{"formula": "Ca6GaN5", "sg": "P63/mcm, #193", "xc": "r2SCAN meta-GGA", "frequency of the highest phonon mode [cm-1]": 729, "highest long-wavelength LO phonon frequency ω_LO [cm-1]": 716, "centroid of the phonon DOS [cm-1]": 288, "Debye temp. (from avg. phonon frequency) [K]": 553, "largest gap in the phonon spectrum [cm-1]": 112, "zero-point energy [meV atom⁻¹]": 53.6}
{"formula": "MoSBr", "sg": "F-43m, #216", "xc": "r2SCAN meta-GGA", "frequency of the highest phonon mode [cm-1]": 473, "highest long-wavelength LO phonon frequency ω_LO [cm-1]": 467, "centroid of the phonon DOS [cm-1]": 231, "Debye temp. (from avg. phonon frequency) [K]": 444, "largest gap in the phonon spectrum [cm-1]": 56, "zero-point energy [meV atom⁻¹]": 43.0}
{"formula": "YbOCl", "sg": "R-3m", "xc": "r²SCAN+rVV10", "frequency of the highest phonon mode [cm-1]": 553, "highest long-wavelength LO phonon frequency ω_LO [cm-1]": 531, "centroid of the phonon DOS [cm-1]": 255, "Debye temp. (from avg. phonon frequency) [K]": 489, "largest gap in the phonon spectrum [cm-1]": 84, "zero-point energy [meV atom⁻¹]": 47.4}
{"formula": "K2NaCo(NO2)6", "sg": "Fm-3, #202", "xc": "r²SCAN+U", "frequency of the highest phonon mode [cm-1]": 1477, "highest long-wavelength LO phonon frequency ω_LO [cm-1]": 1469, "centroid of the phonon DOS [cm-1]": 505, "Debye temp. (from avg. phonon frequency) [K]": 968, "largest gap in the phonon spectrum [cm-1]": 499, "zero-point energy [meV atom⁻¹]": 93.8}
{"formula": "spinel Lu2MnS4", "xc": "r2SCAN meta-GGA", "frequency of the highest phonon mode [cm-1]": 345, "centroid of the phonon DOS [cm-1]": 190, "Debye temp. (from avg. phonon frequency) [K]": 364, "largest gap in the phonon spectrum [cm-1]": 12, "zero-point energy [meV atom⁻¹]": 35.3, "specific isochoric heat capacity c_v at T = 298 K [J/(g K)]": 0.302}
{"formula": "Sc3SnO", "sg": "P4/mbm", "xc": "r2SCAN meta-GGA", "frequency of the highest phonon mode [cm-1]": 407, "centroid of the phonon DOS [cm-1]": 216, "Debye temp. (from avg. phonon frequency) [K]": 415, "largest gap in the phonon spectrum [cm-1]": 27, "zero-point energy [meV atom⁻¹]": 40.2, "specific isochoric heat capacity c_v at T = 298 K [J/(g K)]": 0.417}
{"formula": "YAgHfS4", "sg": "Imma, #74", "xc": "r2SCAN meta-GGA", "frequency of the highest phonon mode [cm-1]": 349, "centroid of the phonon DOS [cm-1]": 188, "Debye temp. (from avg. phonon frequency) [K]": 361, "largest gap in the phonon spectrum [cm-1]": 0, "zero-point energy [meV atom⁻¹]": 35.0, "specific isochoric heat capacity c_v at T = 298 K [J/(g K)]": 0.319}
{"formula": "ThSe2", "sg": "Pnma, #62", "xc": "r²SCAN+rVV10", "frequency of the highest phonon mode [cm-1]": 231, "highest long-wavelength LO phonon frequency ω_LO [cm-1]": 231, "centroid of the phonon DOS [cm-1]": 125, "Debye temp. (from avg. phonon frequency) [K]": 240, "largest gap in the phonon spectrum [cm-1]": 0, "zero-point energy [meV atom⁻¹]": 23.3}
{"formula": "Cr(Se2O5)(HSeO3)", "sg": "Pnma, #62", "xc": "r²SCAN+U", "frequency of the highest phonon mode [cm-1]": 3655, "highest long-wavelength LO phonon frequency ω_LO [cm-1]": 3655}
{"formula": "Ba2ThS6", "sg": "P42/nmc, #137", "xc": "r²SCAN+rVV10", "frequency of the highest phonon mode [cm-1]": 502, "centroid of the phonon DOS [cm-1]": 173, "Debye temp. (from avg. phonon frequency) [K]": 331, "largest gap in the phonon spectrum [cm-1]": 127, "zero-point energy [meV atom⁻¹]": 32.1, "specific isochoric heat capacity c_v at T = 298 K [J/(g K)]": 0.298}
{"formula": "YAgSe2", "sg": "P-421m, #113", "xc": "r2SCAN meta-GGA", "frequency of the highest phonon mode [cm-1]": 227, "highest long-wavelength LO phonon frequency ω_LO [cm-1]": 227, "centroid of the phonon DOS [cm-1]": 119, "Debye temp. (from avg. phonon frequency) [K]": 229, "largest gap in the phonon spectrum [cm-1]": 0, "zero-point energy [meV atom⁻¹]": 22.2}
{"formula": "LaAuO3", "sg": "Pbcm, #57", "xc": "r2SCAN meta-GGA", "frequency of the highest phonon mode [cm-1]": 682, "highest long-wavelength LO phonon frequency ω_LO [cm-1]": 682, "centroid of the phonon DOS [cm-1]": 307, "Debye temp. (from avg. phonon frequency) [K]": 589, "largest gap in the phonon spectrum [cm-1]": 65, "zero-point energy [meV atom⁻¹]": 57.1}